Computed values

Se on As's site in RhAs2 (space group P21/c) (site 4e at 0.34 0.63 0.13) was studied in DFT-HSE06 (remark: further charges may be stable), where its (0/1+) thermodynamic transition level above the valence band edge equals 0.71 eV and its (0/1+) thermodynamic transition level below the conduction band edge equals 0.01 eV.
Mo substituting for As in bismuth orthoarsenate (BiAsO₄) (space group #14) was studied in DD-RSH-CAM (remark: further charges may be stable), where its (2−/1+) thermodynamic transition level above the valence band edge equals 4.13 eV, its (2−/1+) thermodynamic transition level below the conduction band edge equals 1.69 eV, its (3−/2−) thermodynamic transition level above the valence band edge equals 5.70 eV and its (3−/2−) thermodynamic transition level below the conduction band edge equals 0.12 eV.